Simulation summary

[SevenNet-l3i5 (machine-learned potential)] Cs2IrClBr5 [I4mm], neutral Cl-on-Br antisite (site 2 of 2), 36-atom cell, from the pure elements: formation energy = -0.23 eV
[PBEsol] Ag2VAsO6 [P-1], Ti substituting for As, 1 in 4: calculated largest spacing between adjacent energy levels near the Fermi level = 1.286 eV, calculated energy gap between occupied and unoccupied states = 0.000 eV
[r2SCAN] LaYIrZn [F-43m], Ba substituting for La, 1 in 8 (remark: doubtful): ΔE_sub = 1.46 eV
[HSE06] CdKRbO2(100) surface [I4mm, #107], slab thickness = 8.0 Å: calculated smallest valence-to-conduction band gap at the same k-point = 2.507 eV
[HSE06] InIrO4(001) surface [P2/c, #13], slab thickness = 10.6 Å (remark: doubtful): calculated smallest valence-to-conduction band gap at the same k-point = 0.452 eV
[TM] Sn2Ag3CuS4Se2 [P1, #1] (remark: doubtful: it includes the strain energy of another functional's geometry): energy of mixing ΔE_mix (reference states: Ag2SnS2Se and Cu2SnS2Se, both in space group Cmc21) = -0.078 meV/atom
[r2SCAN] B5P2AsSb2(010) surface [Imm2, #44], slab thickness = 5.1 Å: mean nearest-neighbor separation = 2.025 Å, min. internuclear distance = 1.875 Å
[r2SCAN+SOC] Al2Ga4P3Sb3 [P3m1, #156], Pb_Ga (site 2 of 4), 1 in every 12 substituted (remark: doubtful): ΔE_sub = 1.93 eV
[HSE06] K2HTiF7 [P21/m, #11]: calculated largest spacing between adjacent energy levels near the Fermi level = 7.292 eV, calculated energy gap between occupied and unoccupied states = 7.292 eV
[PBEsol] Sr3WO6 [R-3]: calculated largest spacing between adjacent energy levels near the Fermi level = 3.248 eV, calculated energy gap between occupied and unoccupied states = 3.248 eV
[r2SCAN] BiSb3Te6(010) surface [Imm2, #44], slab thickness = 12.6 Å: electronic density of states near the Fermi level (within about 0.2 eV) = 0.133 states/eV per atom
[HISS] VHf6As2(10-10) surface [P-62m, #189], slab thickness = 19.1 Å: calculated bandgap energy = 0.00 eV